GaAl3P4 (space group P-43m), Br on P's site, an ordered alloy by HSE06 (remark: a further charge may be stable) → highest stable defect charge state 2 e, lower end of the stable charge-state range 0.00 e
a bilayer of SnSSe (S-Sn-Se from the bottom) on PtSe2 midway between AbC AbC and AbC BcA stacking, sites lettered from the bottom, anions in capitals, strained to a common lattice by optB86b-vdW (remark: not checked against measurements; sensitive to the choice of valence shells) → interlayer sliding energy measured from the AbC AbC registry 33.09 meV per unit cell, vdW gap d_vdW (atomic plane to atomic plane) 2.978 angstrom
amorphous indium-gallium oxide (2:1 In:Ga), In atom (bonded to 6 O; 2.76 Å from the defect) at interstitial H (charge +1; as a hydroxyl; nearest metals In at 2.5 Å, In at 2.5 Å, In at 2.8 Å, In at 3.0 Å and In at 3.1 Å) by HSE06 on r²SCAN geometries (remark: such values missed their lab check, which had only other elements; a learned potential made the glass; the sign means little, as η is near 1) → C_Q (e²qQ/h) of ¹¹⁵In 291 MHz
amorphous 5:1:6 indium-gallium-zinc oxide, O atom (bonded to 2 In and 1 Zn; 2.62 Å from the defect) at interstitial H (charge -1; as H on metal; nearest metals Zn at 1.7 Å, In at 1.9 Å, Zn at 2.2 Å, Zn at 3.3 Å and In at 3.5 Å) by HSE06 on r²SCAN geometries (remark: such values missed their lab check; a learned potential made the glass; usually not the lowest form at this charge) → ¹⁷O NMR quadrupolar coupling parameter C_Q 4.46 MHz